Within HSE, Fe at an interstitial site adjacent to Ga on a lattice site (Fe_i–Ga_Si) in diamond cubic elemental silicon (μ_tot(q = +1) = 4 μB, μ_tot(q = 0) = 3 μB) is found to have a (+1/0) thermodynamic transition level above the valence band edge of 0.24 eV and a (+1/0) thermodynamic transition level below the conduction band edge of 0.90 eV. Sb on Y's site in cubic Y2O3 in Ia-3 (on the Y site with 6 O neighbours at a mean 2.28 Å, net spin 0 μB at charge -2 and 1 μB at charge -3) was studied in DD-r2SCAN (remark: it has rearranged away from the named sites; one charge is never the lowest (negative U); the host itself traps this carrier about as well), where its (−2/−3) thermodynamic transition level above the valence band edge equals 6.11 eV and its (−2/−3) thermodynamic transition level below the conduction band edge equals 0.71 eV. Within DD-r2SCAN, N on O's site in HfZrO4 in Pc (on the O site with 1 Hf + 2 Zr neighbours at a mean 2.11 Å, net spin 0 μB at charge +3 and 1 μB at charge +2, in a metastable form at charge +2) (remark: it has rearranged away from the named sites) is found to have a (+3/+2) thermodynamic transition level above the valence band edge of 1.89 eV and a (+3/+2) thermodynamic transition level below the conduction band edge of 4.44 eV. N at an interstitial site adjacent to a Si-on-C antisite defect (N_i–Si_C) in 4H-carborundum (minimum-energy configuration at every charge state) was studied in DD-r2SCAN (remark: the pair may not be bound; its two charges lie on unlike sites or axes; not checked against measurements), where its (+1/−1) thermodynamic transition level above the valence band edge equals 2.45 eV, its ∂(ε(+1/-1) − E_VBM)/∂P equals 24 meV/GPa and its pressure coefficient of EC − ε(+1/-1) equals -21 meV/GPa. Within r²SCAN, an Al vacancy defect adjacent to a Hf atom occupying an Al lattice site (VAl–HfAl) in theta-aluminium oxide in C2/m, No. 12 (minimum-energy configuration at every charge state) (remark: the spin is unsure; its two charges lie on unlike sites or axes; not checked against measurements) is found to have a (0/−1) thermodynamic transition level above the valence band edge of 0.72 eV, a ∂(ε(0/-1) − E_VBM)/∂P of 6 meV/GPa and a pressure coefficient of EC − ε(0/-1) of 39 meV/GPa. Fe on Mo's site in 2H-MoSe2 in P63/mmc was studied in DD-RSH-CAM (remark: less sure for a partly filled d or f shell; this method missed its lab check), where its (0/−1) thermodynamic transition level above the valence band edge equals 0.61 eV, its (0/−1) thermodynamic transition level below the conduction band edge equals 0.78 eV, its (−1/−2) thermodynamic transition level above the valence band edge equals 1.03 eV and its (−1/−2) thermodynamic transition level below the conduction band edge equals 0.35 eV. C on Sb's site in Al8SbAs7 in F-43m (an ordered alloy) was studied in DD-RSH-CAM + a hydrogenic model with r2SCAN's band mass (remark: this method missed its lab check), where its (0/−1) thermodynamic transition level above the valence band edge equals 0.08 eV and its (0/−1) thermodynamic transition level below the conduction band edge equals 1.70 eV. Within HISS, a Ta atom occupying a Hf lattice site adjacent to a N atom occupying an O lattice site (TaHf–NO) in monoclinic hafnium dioxide in P2_1/c, No. 14 (3-fold Hf-coordinated O site, mean distance 2.08 Å, total magnetic moment 0 μB for q = +2 and 1 μB for q = +1) (remark: one charge is never the lowest (negative U); this method missed its lab check) is found to have a (+2/+1) thermodynamic transition level above the valence band edge of 1.91 eV and a (+2/+1) thermodynamic transition level below the conduction band edge of 4.67 eV. Within DD-r2SCAN, H at an interstitial site adjacent to a Be atom occupying a B lattice site (H_i–Be_B) in c-boron nitride (minimum-energy configuration at every charge state) (remark: the pair may not be bound; not checked against measurements) is found to have a (0/−2) thermodynamic transition level above the valence band edge of 5.44 eV, a ∂(ε(0/-2) − E_VBM)/∂P of 9 meV/GPa and a pressure coefficient of EC − ε(0/-2) of -5 meV/GPa. Within r2SCAN with HSE06 band edges, Sc on Be's site in wurtzite BeO in P63mc (remark: less sure for a partly filled d or f shell; a charge may not be stable; the host's gap may be too narrow; this method missed its lab check) is found to have a (−1/−2) thermodynamic transition level above the valence band edge of 8.80 eV and a (−1/−2) thermodynamic transition level below the conduction band edge of 0.76 eV. Within DD-r2SCAN, a Ti atom occupying an In lattice site adjacent to a N atom occupying an O lattice site (TiIn–NO) in cubic indium sesquioxide (minimum-energy configuration at every charge state) (remark: not checked against measurements) is found to have a (+3/+2) thermodynamic transition level above the valence band edge of 1.48 eV, a ∂(ε(+3/+2) − E_VBM)/∂P of -37 meV/GPa and a pressure coefficient of EC − ε(+3/+2) of 73 meV/GPa.